Task: estimate the r2SCAN+rVV10 result for Ba3Sn2N2 in P2_1/m.
Answer: closest Sn–N contact distance 2.10 Å, closest Ba–N contact distance 2.62 Å and first-neighbor distance r(Sn–Sn) 2.76 Å

Task: estimate the DFT-r2SCAN result for Ti2V3Si4 in P21/c.
Answer: first-neighbor distance r(Si–Si) 2.34 Å, closest V–Si contact distance 2.37 Å and closest Ti–Si contact distance 2.58 Å

Q: What does DFT-r2SCAN give for Ti5Ga2Sn in I4/mcm?
A: The first-neighbor distance r(Ga–Ga) is 2.60 Å, the closest Ti–Ga contact distance is 2.65 Å and the closest Ti–Sn contact distance is 2.84 Å.

Task: estimate the DFT-r2SCAN result for SrCa3Mg3 in Cmmm.
Answer: closest Ca–Mg contact distance 3.31 Å and closest Sr–Mg contact distance 3.62 Å

Q: What does DFT-r2SCAN give for Ti2AgZn in P4/mmm?
A: The closest Ti–Zn contact distance is 2.77 Å and the first-neighbor distance r(Ag–Ag) is 2.84 Å.

Q: What does DFT-r2SCAN give for CaMg2Cu4 in I4/mmm?
A: The first-neighbor distance r(Cu–Cu) is 2.43 Å, the first-neighbor distance r(Mg–Mg) is 2.70 Å and the closest Ca–Cu contact distance is 2.95 Å.

Task: estimate the DFT-r2SCAN result for Li2PbTiO4 in Pmn2_1.
Answer: closest Ti–O contact distance 1.81 Å, closest Li–O contact distance 1.95 Å and closest Pb–O contact distance 2.35 Å

Q: What does r2SCAN+rVV10 give for C16H9ClO4 in P-1?
A: The closest C–H contact distance is 1.08 Å, the closest C–O contact distance is 1.21 Å, the first-neighbor distance r(C–C) is 1.35 Å and the closest C–Cl contact distance is 1.73 Å.

Task: estimate the r2SCAN+rVV10 result for AlNS2Cl4 in Pnma.
Answer: closest N–S contact distance 1.49 Å and closest Al–Cl contact distance 2.14 Å

Q: What does DFT-r2SCAN give for Y8SnGe5 in I-4?
A: The closest Y–Ge contact distance is 2.89 Å and the closest Y–Sn contact distance is 3.01 Å.

Task: estimate the r2SCAN+U result for Li4CuV5O15Cl in P4.
Answer: closest V–O contact distance 1.56 Å, closest Li–O contact distance 1.91 Å, closest Cu–O contact distance 2.00 Å and closest Cu–Cl contact distance 2.40 Å

Q: What does DFT-r2SCAN give for La4NiZn in F-43m?
A: The closest La–Ni contact distance is 2.89 Å, the first-neighbor distance r(Zn–Zn) is 2.91 Å and the closest La–Zn contact distance is 3.48 Å.

Q: What does DFT-r2SCAN give for La4Pt3Cu in Pm?
A: The closest Pt–Cu contact distance is 2.77 Å and the closest La–Pt contact distance is 2.97 Å.

Q: What does r2SCAN+rVV10 give for LaIn3Cl6 in P2_1/c?
A: The closest La–Cl contact distance is 2.77 Å and the closest In–Cl contact distance is 2.93 Å.

Q: What does r2SCAN+rVV10 give for Cd(NH3)2Br2 in C2/m?
A: The closest N–H contact distance is 1.02 Å, the closest Cd–N contact distance is 2.26 Å and the closest H–Br contact distance is 2.62 Å.

Task: estimate the r2SCAN+rVV10 result for SnGe2TeSe2 in Cmc2_1.
Answer: closest Ge–Se contact distance 2.55 Å, closest Sn–Se contact distance 2.98 Å and closest Ge–Te contact distance 2.99 Å

Q: What does DFT-r2SCAN give for MnCo5Ge3 in P6_3/mcm?
A: The closest Co–Ge contact distance is 2.32 Å, the first-neighbor distance r(Co–Co) is 2.52 Å and the first-neighbor distance r(Mn–Mn) is 2.52 Å.

Q: What does DFT-r2SCAN give for Sr2AlSn2 in Ibam?
A: The closest Al–Sn contact distance is 2.76 Å and the closest Sr–Al contact distance is 3.35 Å.

Task: estimate the DFT-r2SCAN result for BaMgGa in P-62m.
Answer: closest Mg–Ga contact distance 3.03 Å and closest Ba–Ga contact distance 3.41 Å

Task: estimate the DFT-r2SCAN result for Ti3NiRh2Ga3 in P-62m.
Answer: closest Ni–Ga contact distance 2.43 Å, closest Rh–Ga contact distance 2.60 Å and closest Ti–Rh contact distance 2.66 Å

Task: estimate the DFT-r2SCAN result for SrZnOSe in Pnma.
Answer: closest Zn–O contact distance 1.93 Å, closest Sr–O contact distance 2.43 Å and closest Zn–Se contact distance 2.52 Å

Q: What does DFT-r2SCAN give for La3Mg2Ga9 in Immm?
A: The first-neighbor distance r(Ga–Ga) is 2.61 Å, the closest Mg–Ga contact distance is 2.74 Å and the closest La–Ga contact distance is 3.21 Å.

Q: What does DFT-r2SCAN give for Ba5Al2Si7 in C2/m?
A: The first-neighbor distance r(Si–Si) is 2.43 Å, the closest Al–Si contact distance is 2.44 Å and the closest Ba–Si contact distance is 3.36 Å.

Task: estimate the r2SCAN+rVV10 result for C8H24MnN2Se10Sn4 in I-4.
Answer: closest H–C contact distance 1.09 Å, closest N–C contact distance 1.49 Å, closest Sn–Se contact distance 2.48 Å and closest Mn–Se contact distance 2.53 Å